Calculations on the (110) surface of Lu2Ni3B6 [Cmmm] (ending in 2 B over Lu) with DFT (r2SCAN) yield an outward displacement of the outermost B atoms relative to the slab centre of -0.12 Å. Calculations on a (110) slab of Ag5SbS4 [#36] (terminated by half a plane of Ag over half a plane of S, half a plane of S, half a plane of Ag and Ag) with DFT (r2SCAN) yield an outward displacement of the outermost Ag atoms relative to the slab centre of -0.73 Å. Calculations on a (11-20) slab of Ag3AsSe3 [#161] (terminated by Se over half a plane of As and Ag) with DFT (r2SCAN) yield an outward displacement of the outermost Se atoms relative to the slab centre of -0.41 Å. With r²SCAN+rVV10, we obtain for a (10-11) slab of CsNdTe2 [#166] (terminated by half a plane of Cs over Te) an outward displacement of the outermost Cs atoms relative to the slab centre of 0.22 Å. With r²SCAN+rVV10, we obtain for a (001) slab of Ba2ZnS3 [#62] (terminated by Ba over S) an outward displacement of the outermost Ba atoms relative to the slab centre of -0.41 Å. With r²SCAN+U, we obtain for a (011) slab of La2Ni2O5 [#15] (terminated by O over 2 O) an outward displacement of the outermost O atoms relative to the slab centre of -0.11 Å. Calculations on a (11-20) slab of barium fluorapatite (Ba5(PO4)3F) (terminated by half a plane of Ba4F2 over O) with DFT (r2SCAN) yield an outward displacement of the outermost F atoms relative to the slab centre of -0.22 Å. Calculations on a (211) slab of DyCrB4 [#55] (terminated by DyCrB4 over DyCrB4) with DFT (r2SCAN) yield an outward displacement of the outermost Dy atoms relative to the slab centre of 0.08 Å and an outward displacement of the outermost Cr atoms relative to the slab centre of -0.07 Å. Calculations on a (0001) slab of CaAl2Si2-type BaMg2As2 (terminated by Mg over As) with r²SCAN+rVV10 yield an outward displacement of the outermost Mg atoms relative to the slab centre of -0.15 Å. With DFT (r2SCAN), we obtain for a (001) slab of Ag(AsF6)F [#62] (terminated by 2 F over F, As (out of AsF2), F, 2 F (out of AsF2) and F) (remark: The electron affinity lies outside the usual range, so it may be wrong) an outward displacement of the outermost F atoms relative to the slab centre of -0.25 Å. With r²SCAN+rVV10, we obtain for a (310) slab of Ca3PI3 [#214] (terminated by half a plane of I over Ca) an outward displacement of the outermost I atoms relative to the slab centre of 0.09 Å. Calculations on the (001) surface of CoPdP [P4/nmm] (ending in Pd over P) with DFT (r2SCAN) yield an outward displacement of the outermost Pd atoms relative to the slab centre of -0.21 Å. Calculations on a (100) slab of Mg2NiRh5B2 [#127] (terminated by Rh over Mg) with DFT (r2SCAN) yield an outward displacement of the outermost Rh atoms relative to the slab centre of -0.13 Å. Calculations on a (111) slab of Ba2PtHfO6 [#225] (terminated by half a plane of Pt over BaO3) with DFT (r2SCAN) yield an outward displacement of the outermost Pt atoms relative to the slab centre of -0.66 Å. Calculations on a (010) slab of Sc3SeS2 [#71] (terminated by Sc3SeS2 over Sc3SeS2) with DFT (r2SCAN) yield an outward displacement of the outermost Se atoms relative to the slab centre of 0.32 Å and an outward displacement of the outermost S atoms relative to the slab centre of 0.14 Å. Calculations on a (100) slab of Cu2HfIn [#225] (terminated by half a plane of Cu over HfIn) with DFT (r2SCAN) yield an outward displacement of the outermost Cu atoms relative to the slab centre of -0.24 Å.